Simulation summary

We ran r2SCAN+rVV10 on the reaction SiH3(g) + Cl* → SiH3Cl(g) (abstraction by a radical) at a surface Si atom on Cl-covered Si(111) (1.15 nm² cell) (remark: its k-points omit Γ, so the gap may be too wide) and found that its lowest unoccupied level of the slab (after the step, with any gaseous product gone, relative to vacuum) is -4.88 eV.